DFT results

[r2SCAN+U] NdVO3 (neodymium vanadium oxide) (P21/m, No. 11) (remark: 4f moments left out): highest magnetic moment on any atom = 1.49 μB, net magnetization = 0.00 T, energy gain of the FM state over the most stable alternative spin configuration = -17 meV per magnetic atom